Simulation summary

HSE06 ΔSCF on r²SCAN geometries run on a-InGaZnO4 model prepared by cooling at 3 K/ps, In atom (with a share of the trapped electrons; neighbours O at 2.17, 2.25, 2.26, 2.26 and 2.63 Å; nearest metal Ga at 2.62 Å; 1.76 Å from the defect) at an O vacancy (charge 0; the missing O was bonded to 2 In and 1 Ga; nearest metals Ga at 1.5 Å, In at 1.8 Å, In at 2.4 Å, Zn at 3.2 Å and Zn at 3.2 Å) (remark: not checked against measurements; a learned potential made the glass) finished: core-level In 3d binding-energy shift (relative to its element's mean in the defect-free film) = -0.04 eV